Simulation summary

## the gas-phase dissociative ionization e⁻ + Et2S → CH3CHSCH2CH3 + H⁺ + 2 e⁻, parent molecule: diethyl sulfide
r2SCAN-D4//ωB97X-D3(BJ) results
remark: not checked against measurements
thermochemical threshold energy at 0 K: 17.25 eV

## dipolar dissociation (DD) channel e⁻ + Ti(O)H2 → H⁻ + [Ti(O)H]⁺ + e⁻ (gas phase)
ωB97M-V//ωB97X-D3(BJ) results
remark: not checked against measurements
thermochemical threshold energy at 0 K: 9.56 eV

## gas-phase reaction e + Si(NH3) → Si⁺ + NH3 + 2e
ωB97M-V//ωB97X-D3(BJ) results
remark: not checked against measurements
thermochemical threshold energy at 0 K: 8.79 eV

## dipolar dissociation (DD) channel e⁻ + CaI2 → I⁻ + [CaI]⁺ + e⁻ (gas phase)
B2GP-PLYP-D3(BJ)//ωB97X-D3(BJ) results
remark: not checked against measurements
thermochemical threshold energy at 0 K: 6.67 eV

## the gas-phase dissociative ionization e⁻ + TiCl3(NH3) → TiCl2(NH3) + Cl⁺ + 2 e⁻
CCSD(T)//ωB97X-D3(BJ) results
remark: not checked against measurements; some of this molecule's thresholds have a large triples correction
thermochemical threshold energy at 0 K: 17.48 eV

## gas-phase dissociative electron attachment e⁻ + AlCl3(py) → AlCl2(py)⁻ (as loosely held pieces) + Cl, py: pyridine
B2GP-PLYP-D3(BJ)//ωB97X-D3(BJ) results
remark: not checked against measurements; a ground state's spin is unsure
thermochemical threshold energy at 0 K: 4.05 eV

## dissociative ionization of gas-phase AsFCl by electron impact to give AsCl⁺ + F + 2e⁻
CCSD(T)//ωB97X-D3(BJ) results
remark: not checked against measurements
thermochemical threshold energy at 0 K: 13.29 eV

## the gas-phase dissociative electron attachment e⁻ + Si(SiMe3)F3 → Si(SiMe3)F2⁻ + F
ωB97M-V//ωB97X-D3(BJ) results
remark: not checked against measurements
thermochemical threshold energy at 0 K: 5.20 eV

## electron-induced dipolar dissociation (DD) of an isolated ZnH molecule into Zn⁺ and H⁻
r2SCAN-D4//ωB97X-D3(BJ) results
remark: not checked against measurements
thermochemical threshold energy at 0 K: 9.84 eV

## electron-induced dipolar dissociation (DD) of an isolated Se(OH) molecule into Se⁺ and [OH]⁻
PBE0-D3(BJ)//ωB97X-D3(BJ) results
remark: not checked against measurements
thermochemical threshold energy at 0 K: 10.97 eV

## the gas-phase dissociative electron attachment e⁻ + SiHMeCl → SiHCl⁻ + CH3
B2GP-PLYP-D3(BJ)//ωB97X-D3(BJ) results
remark: not checked against measurements
thermochemical threshold energy at 0 K: 1.35 eV

## electron-attachment-induced cleavage of vapor-phase PFBr2 into neutral PFBr and the atomic bromine anion
r2SCAN-D4//ωB97X-D3(BJ) results
remark: not checked against measurements
thermochemical threshold energy at 0 K: -0.53 eV